intermetallic ZrRhZn (P-62m) was studied in r2SCAN meta-GGA, where its real part of the dielectric constant at a wavelength of 633 nm equals 4.3 and its imaginary dielectric function ε2(633 nm) equals 17.
Within r2SCAN meta-GGA, Sc4Ni3 (C2/m) is found to have a real part of the dielectric constant at a wavelength of 633 nm of 0.17 and an imaginary dielectric function ε2(633 nm) of 16.
C3 Hf8 N3 Zn2 (P-3m1) was studied in r2SCAN meta-GGA, where its real part of the dielectric constant at a wavelength of 633 nm equals -2.9 and its imaginary dielectric function ε2(633 nm) equals 17.
intermetallic La2RhPt4Ga3 (P-4m2) was studied in r2SCAN meta-GGA, where its real part of the dielectric constant at a wavelength of 633 nm equals -4.3 and its imaginary dielectric function ε2(633 nm) equals 20.
intermetallic Ag2Ga2Al3 (P-1) was studied in r2SCAN meta-GGA, where its real part of the dielectric constant at a wavelength of 633 nm equals -28 and its imaginary dielectric function ε2(633 nm) equals 25.
Within r2SCAN meta-GGA, intermetallic YCo3Zn2 (P6/mmm) is found to have a real part of the dielectric constant at a wavelength of 633 nm of -3.5 and an imaginary dielectric function ε2(633 nm) of 18.
Within r2SCAN meta-GGA, Ca2Mg3In2 (C2/m) is found to have a real part of the dielectric constant at a wavelength of 633 nm of -11 and an imaginary dielectric function ε2(633 nm) of 18.
the barium gold aluminum silicide Ba2AuAl6Si4 (R-3m) was studied in r2SCAN meta-GGA, where its real part of the dielectric constant at a wavelength of 633 nm equals 14 and its imaginary dielectric function ε2(633 nm) equals 13.